Simulation summary

| crystal | space group | system | method | remark | result |
|---|---|---|---|---|---|
| ZrIr2Ga | P4/mmm | - | MACE-MPA-0 (machine-learned potential) | - | elastic constant C44 71.19 GPa; Poisson's ratio (Hill average) 0.334; longitudinal speed of sound in a polycrystal 4.611 km/s; transverse speed of sound in a polycrystal 2.302 km/s; elastic Debye temperature 305.6 K |
| CoV2Si2 | Immm, orthorhombic | - | DFT (PBEsol) | - | density of states within about 0.2 eV of the Fermi level 0.810 states/eV per atom; shear modulus (Hill average) 115.6 GPa; Young's modulus (Hill average) 293.1 GPa; Poisson's ratio (Hill average) 0.268; longitudinal speed of sound in a polycrystal 7.884 km/s; transverse speed of sound in a polycrystal 4.438 km/s |
| BaCdIn3 | I-4m2 | - | SG4 | - | computed band gap 0.00 eV |
| NbTi2Sb | Ama2, orthorhombic | - | HSE06 hybrid DFT | - | computed band gap 0.00 eV |
| Mg2BaSeS2 | Immm, orthorhombic | under uniaxial strain of +3% in the [001] direction | DFT (PBEsol) | - | volume 23.9 Å³ per atom |
| AgCuBa2O3 | Cm, monoclinic | - | rev-vdW-DF2 | - | computed band gap 1.57 eV |
| AgAuTlBiCl6 | R3 | - | SG4 | - | hole mass (harmonic mean over directions) 3.911 m_e |
| Au6Mg3CaLi2 | Cmmm, orthorhombic | - | optB88-vdW | - | density of states within about 0.4 eV of the Fermi level 0.320 states/eV per atom |
| GaInTe2 | I4/mcm, tetragonal | under uniaxial strain of -1.5% in the [100] direction | BEEF-vdW | without LO-TO splitting | highest zone-center phonon frequency 214 cm⁻¹ |
| Ga3In2As3Sb2 | R3m, rhombohedral | - | r2SCAN meta-GGA | without LO-TO splitting | highest zone-center phonon frequency 255 cm⁻¹ |
| Zr4SeS | C2/m, monoclinic | - | HSEsol | - | volume 20.4 Å³ per atom |
| AgNCO | P21/m, monoclinic | - | PET-MAD-S 1.6+D3(BJ) (machine-learned potential) | - | lowest optical phonon at the zone centre (negative if imaginary) 37.90 cm⁻¹ |